First-principles data

Task: estimate the DFT-r2SCAN result for NiAuIn2 (P-3m1).
Answer: density of states N(E) averaged over approximately EF ± 0.4 eV 0.429 states/eV per atom

Q: What does HSE06+D3(BJ) give for VW3Se7Te (P3m1)?
A: The density of states N(E) averaged over approximately EF ± 0.4 eV is 0.076 states/eV per atom, the spin polarisation near the Fermi level is 10.42 % and the largest on-site spin moment is 1.204 μB.